First-principles data

## Ga2AlN3 (P63mc), +1.12% shear strain between [0001] and [11-20]
PBE+D4 results
hole conductivity effective mass (directional harmonic mean): 0.567 m_0

## Ta₂NbN₃ (Cm), +2% (001) biaxial strain
revTPSS results
strain energy per atom: 18.57 meV atom⁻¹
mean in-plane stress σ∥ (positive = tensile): 13.44 GPa

## TaRuO₄ (P2₁/c), +3.6% strain applied along the [001] axis
LDA results
remark: doubtful
DOS within ~0.4 eV of EF: 0.575 states/eV per atom

## ordered Ba₀.₅Sr₀.₅ZrO₃ (Amm2)
PBEsol results
ΔHf: -3.4 eV per atom